First-principles data

Within r2SCAN+rVV10, a free-standing Hf<sub>0.5</sub>Zr<sub>0.5</sub>O<sub>2</sub> slab (parent phase: monoclinic P21/c, orientation: (001), cation layers: 6) (Hf and Zr in alternate planes, 2×1 cell, bare, doped with 1 Ge for Hf per 53 Å² cell, dopants in the outermost cation layer at the face with the lower vacuum level before doping) (remark: this method missed its lab check; includes a lasting rearrangement of the host) is found to have an E<sub>seg</sub> of Ge from mid-film, negative = favorable of -1.027 eV per Ge.